bare Ru(0001), reaction HfCp(NMe2)3 → C11H22HfN3* + H* (by C-H scission; HfCp(NMe2)3 = (cyclopentadienyl)tris(dimethylamido)hafnium) at a full inhibitor layer of iodoethane (bound by EtI → C2H4* + I* + ½ H2; 2.5 per nm²), 1.57 nm² cell, gas at 10 Pa by transition-state theory on r²SCAN+rVV10 (remark: not checked against measurements; a product has no bond to the surface, and might desorb; an unconfirmed saddle; assumes that the H is carried off; with estimated vibrations) => log10 of net reaction events per site per second at 150 °C, disregarding competing reactions -3.9, log10 of net reaction events per site per second at 250 °C, disregarding competing reactions -4.5, log10 of net reaction events per site per second at 350 °C, disregarding competing reactions -4.9
amorphous SiO$_{2}$ with 4.1 OH/nm², reaction O-[C5H13O2Si]* + MoF6 → O-MoF5* + [C5H13O2Si]F at a full inhibitor layer of trimethoxy(propyl)silane (bound by Si(nPr)(OMe)3 + H* → SiC5H13O2* + CH4O; 2.8 per nm²), 1.45 nm² cell, gas at 10 Pa by transition-state theory on rev-vdW-DF2//r²SCAN+rVV10 (remark: not checked against measurements; an unconfirmed saddle; one patch of a glass that a learned potential made; the slab has a lower form; with estimated vibrations) => log10 of net reaction events per site per second at 250 °C, disregarding competing reactions -12.7, log10 of net reaction events per site per second at 400 °C, disregarding competing reactions -9.7, log10 of net reaction events per site per second at 550 °C, disregarding competing reactions -7.7
bare W(110), reaction Mo(NtBu)2(NMe2)2 → Mo(NtBu)(NMe2)2* + NtBu* (Mo(NtBu)2(NMe2)2 = bis(tert-butylimido)bis(dimethylamido)molybdenum) at a full inhibitor layer of butylphosphonic acid (bound by BuPO3H2 → PC4H10O3* + ½ H2; 5.4 per nm²), 1.48 nm² cell, gas at 10 Pa by transition-state theory on optB88-vdW//r²SCAN+rVV10 (remark: not checked against measurements; a structure isn't fully relaxed; a surface atom is drawn up, over an unknown barrier; from a constrained structure, not a true saddle; its electronic state is in doubt; the final products' energy is unknown; the inhibitors move aside, over an unknown barrier; the top may be a constrained point on the way into the layer; with estimated vibrations) => log10 of net reaction events per site per second at 150 °C, disregarding competing reactions -124.0, log10 of net reaction events per site per second at 250 °C, disregarding competing reactions -101.6, log10 of net reaction events per site per second at 350 °C, disregarding competing reactions -86.3
clean TiN(100) surface, reaction SiMe3(NEt2) → C7H18NSi* + H* (by C-H scission, with the H going to the surface's N; SiMe3(NEt2) = (diethylamino)trimethylsilane), 1.16 nm² cell, gas at 10 Pa by transition-state theory on r²SCAN+rVV10 (remark: this method missed its lab check on sticking probabilities; the product can fall back, so it assumes a further step that takes 1 s; with estimated vibrations) => log10 of net reaction events per site per second at 150 °C, disregarding competing reactions -13.3, log10 of net reaction events per site per second at 250 °C, disregarding competing reactions -13.6, log10 of net reaction events per site per second at 350 °C, disregarding competing reactions -13.7, log10 of net reaction events per site per second at 450 °C, disregarding competing reactions -13.8
bare (111) face of copper, reaction [C4H9S]* + SiH3(NiPr2) → NiPr2* + [C4H9S]SiH3 (SiH3(NiPr2) = (diisopropylamino)silane) at a full inhibitor layer of butanethiol (bound by BuSH → C4H9S* + ½ H2; 6.1 per nm²), 1.48 nm² cell, gas at 10 Pa by transition-state theory on optB88-vdW//r²SCAN+rVV10 (remark: not checked against measurements; a surface atom is drawn up, over an unknown barrier; an inhibitor lifts off the surface, over an unknown barrier; from a constrained structure, not a true saddle; the final products' energy is unknown; with estimated vibrations) => log10 of net reaction events per site per second at 150 °C, disregarding competing reactions -33.5, log10 of net reaction events per site per second at 250 °C, disregarding competing reactions -27.4, log10 of net reaction events per site per second at 350 °C, disregarding competing reactions -23.2
amorphous HfO$_{2}$ with 6.7 OH/nm², reaction O-H* + Hf(MeCp)2Me(OMe) → O-Hf(MeCp)2Me* + MeOH (Hf(MeCp)2Me(OMe) = methoxo(methyl)bis(methylcyclopentadienyl)hafnium) at a full inhibitor layer of (dimethylamino)trimethylsilane (bound by SiMe3(NMe2) + H* → SiC3H9* + C2H7N; 2.5 per nm²), 1.19 nm² cell, gas at 10 Pa by transition-state theory on r²SCAN+rVV10 (remark: not checked against measurements; a surface atom is drawn up, over an unknown barrier; an unconfirmed saddle; one patch of a glass that a learned potential made; with estimated vibrations) => log10 of net reaction events per site per second at 150 °C, disregarding competing reactions -23.1, log10 of net reaction events per site per second at 250 °C, disregarding competing reactions -19.4, log10 of net reaction events per site per second at 350 °C, disregarding competing reactions -17.0
amorphous Ta$_{2}$O$_{5}$ with 4.7 OH/nm², reaction [C2H5O]* + Ru(EtCp)2 → EtCp* + [C2H5O]Ru(EtCp) (Ru(EtCp)2 = bis(ethylcyclopentadienyl)ruthenium) at a full inhibitor layer of ethanol (bound by EtOH + OH* → C2H5O* + H2O; 4.7 per nm²), 1.27 nm² cell, gas at 10 Pa by transition-state theory on rev-vdW-DF2//r²SCAN+rVV10 (remark: not checked against measurements; from a constrained structure, not a true saddle; one patch of a glass that a learned potential made; the products lie above the transition state; the separated products may be too high; the slab has a lower form; with estimated vibrations) => log10 of net reaction events per site per second at 150 °C, disregarding competing reactions -31.3, log10 of net reaction events per site per second at 250 °C, disregarding competing reactions -25.7, log10 of net reaction events per site per second at 350 °C, disregarding competing reactions -22.0
amorphous MoO$_{3}$ slab with a surface OH density of 4.1 per nm², modeling the native oxide on molybdenum, reaction O-H* + Ru(dmpd)2 → O-Ru(dmpd)* + Hdmpd (Ru(dmpd)2 = bis(2,4-dimethylpentadienyl)ruthenium), 1.46 nm² cell, gas at 10 Pa by transition-state theory on rev-vdW-DF2//r²SCAN+rVV10 (remark: this method missed its lab check on sticking probabilities; a structure isn't fully relaxed; an upper limit; from a constrained structure, not a true saddle; includes a surface proton's move; its electronic state is in doubt; one patch of a glass that a learned potential made; with estimated vibrations) => log10 of net reaction events per site per second at 150 °C, disregarding competing reactions -6.3, log10 of net reaction events per site per second at 250 °C, disregarding competing reactions -6.1, log10 of net reaction events per site per second at 350 °C, disregarding competing reactions -5.9, log10 of net reaction events per site per second at 450 °C, disregarding competing reactions -5.8
amorphous Al$_{2}$O$_{3}$ with 7.2 OH/nm², reaction Mo(CO)6 → Mo(CO)5* + CO at a full inhibitor layer of methanesulfonic acid (bound by MeSO3H + OH* → CH3SO3* + H2O; 3.6 per nm²), 1.11 nm² cell, gas at 10 Pa by transition-state theory on HSE06-D3(BJ)//r²SCAN+rVV10 (remark: not checked against measurements; an unconfirmed saddle; one patch of a glass that a learned potential made; the slab has a lower form; with estimated vibrations) => log10 of net reaction events per site per second at 150 °C, disregarding competing reactions -28.5, log10 of net reaction events per site per second at 250 °C, disregarding competing reactions -22.9, log10 of net reaction events per site per second at 350 °C, disregarding competing reactions -19.0
Si(100)-(2×1):H with one H per dimer atom, reaction Si(nPr)(OMe)3 → Si(nPr)(OMe)2* + OMe* (opening one of the surface's Si-Si bonds; Si(nPr)(OMe)3 = trimethoxy(propyl)silane), 1.18 nm² cell, gas at 10 Pa by transition-state theory on rev-vdW-DF2//r²SCAN+rVV10 (remark: this method missed its lab check on sticking probabilities; the product can fall back, so it assumes a further step that takes 1 s; with estimated vibrations) => log10 of net reaction events per site per second at 150 °C, disregarding competing reactions -19.1, log10 of net reaction events per site per second at 250 °C, disregarding competing reactions -18.3, log10 of net reaction events per site per second at 350 °C, disregarding competing reactions -18.1, log10 of net reaction events per site per second at 450 °C, disregarding competing reactions -18.0
bare (111) face of platinum, reaction Ru(tmm)(CO)3 → Ru(tmm)(CO)2* + CO* (Ru(tmm)(CO)3 = tricarbonyl(trimethylenemethane)ruthenium) at a full inhibitor layer of (dimethylamino)trimethylsilane (bound by SiMe3(NMe2) → SiC5H14N* + ½ H2; 1.8 per nm²), 1.67 nm² cell, gas at 10 Pa by transition-state theory on r²SCAN+rVV10 (remark: not checked against measurements; from a constrained structure, not a true saddle; the inhibitors move aside, over an unknown barrier; the top may be a constrained point on the way into the layer; with estimated vibrations) => log10 of net reaction events per site per second at 150 °C, disregarding competing reactions -6.3, log10 of net reaction events per site per second at 250 °C, disregarding competing reactions -5.4, log10 of net reaction events per site per second at 350 °C, disregarding competing reactions -4.7
bare (110) face of molybdenum, reaction GaMe3 → GaMe2* + Me* (GaMe3 = trimethylgallium) at a full inhibitor layer of aniline (bound by aniline → C6H6N* + ½ H2; 2.6 per nm²), 1.54 nm² cell, gas at 10 Pa by transition-state theory on r²SCAN+rVV10 (remark: not checked against measurements; an unconfirmed saddle; the inhibitors move aside, over an unknown barrier; the product can fall back, so it assumes a further step that takes 1 s; with estimated vibrations) => log10 of net reaction events per site per second at 150 °C, disregarding competing reactions -19.0, log10 of net reaction events per site per second at 250 °C, disregarding competing reactions -17.9, log10 of net reaction events per site per second at 350 °C, disregarding competing reactions -17.3
a-Si$_{3}$N$_{4}$ with 4.3 NH$_{2}$/nm² and 4.3 NH/nm², reaction N-H* + Ru(EtCp)2 → N-Ru(EtCp)* + EtCpH (Ru(EtCp)2 = bis(ethylcyclopentadienyl)ruthenium) at a full inhibitor layer of butyltrihydroxysilane (bound by Si(nBu)(OH)3 + NH2* → SiC4H11O3* + NH3; 3.4 per nm²), less one molecule per cell,, 1.16 nm² cell, gas at 10 Pa by transition-state theory on optB88-vdW//r²SCAN+rVV10 (remark: not checked against measurements; an unconfirmed saddle; its edge-sharing tetrahedra may be unusually reactive; one patch of a glass that a learned potential made; the reference layer relaxed to a lower form; the separated products may be too high; the slab has a lower form; with estimated vibrations) => log10 of net reaction events per site per second at 150 °C, disregarding competing reactions -28.1, log10 of net reaction events per site per second at 250 °C, disregarding competing reactions -20.4, log10 of net reaction events per site per second at 350 °C, disregarding competing reactions -16.8
Si0.5Ge0.5(100)-(2×1), with one Cl on each dimer atom, reaction Cl* + SiHCl3 → H* + SiCl4, 1.22 nm² cell, gas at 10 Pa by transition-state theory on ωB97M-V//r²SCAN+rVV10 (remark: r2SCAN+rVV10 missed its lab check on sticking probabilities; one random arrangement of the alloy) => log10 of net reaction events per site per second at 150 °C, disregarding competing reactions -20.0, log10 of net reaction events per site per second at 250 °C, disregarding competing reactions -16.3, log10 of net reaction events per site per second at 350 °C, disregarding competing reactions -13.7, log10 of net reaction events per site per second at 450 °C, disregarding competing reactions -11.8
amorphous WO$_{3}$ with 4.1 × 10¹⁴ OH/cm² (model of W native oxide), reaction [C4H9O3P]H* + MoCl5 → [C4H9O3P]MoCl4* + HCl at a full inhibitor layer of butylphosphonic acid (bound by BuPO3H2 + OH* → PC4H10O3* + H2O; 1.4 per nm²), 1.46 nm² cell, gas at 10 Pa by transition-state theory on rev-vdW-DF2//r²SCAN+rVV10 (remark: not checked against measurements; a chelated product may be lower; no saddle was found; one patch of a glass that a learned potential made; the products lie above the transition state; with estimated vibrations) => log10 of net reaction events per site per second at 250 °C, disregarding competing reactions -2.0, log10 of net reaction events per site per second at 400 °C, disregarding competing reactions -1.1, log10 of net reaction events per site per second at 550 °C, disregarding competing reactions -0.5
amorphous TiO$_{2}$ with 4.1 OH/nm², reaction C6H11O* + H* → C6H12O at a full inhibitor layer of 3-hexyne (bound by hexyne + H* → C6H11*; 2.7 per nm²), 1.46 nm² cell by transition-state theory on r²SCAN+rVV10 (remark: this method missed its lab check on layers' densities and losses; one patch of a glass that a learned potential made; the loss may only thin the layer) => log10 of net reaction events per site per second at 150 °C, disregarding competing reactions -4.7, log10 of net reaction events per site per second at 250 °C, disregarding competing reactions -0.1, log10 of net reaction events per site per second at 350 °C, disregarding competing reactions 3.0, log10 of net reaction events per site per second at 450 °C, disregarding competing reactions 5.2